Calculated properties

DFT-LDA predicts that TaFe (space group Pm-3m) has a V/N of 13.5 Å³/atom.
PET-MAD-S 1.6+D3(BJ) (machine-learned potential) predicts that BeCd2SeTe2 (space group Imm2) has a V/N of 27.9 Å³/atom.